Calculated properties

HSE06 predicts that Si on C's site near the interface of nitrided SiO2 on the polar faces of 4H-SiC (0.4 Å into the 4H-SiC from interface 2, the C face, (000-1), of 4H-SiC against nitrided SiO2, at a site bonded to 1 O + 3 Si) (remark: one site in one model; this method missed its lab check) has an optical transition level for charge +1 → 0 above E_V of 4H-SiC of 0.61 eV, an ionic relaxation energy in charge state 0 after a vertical transition from charge state +1 of 0.49 eV, an optical transition level for charge 0 → +1 above E_V of 4H-SiC of -0.05 eV, an ionic relaxation energy in charge state +1 after a vertical transition from charge state 0 of 0.17 eV and a mass-weighted atomic displacement on charge capture or emission, ΔQ (+1/0) of 1.0 amu^½ Å.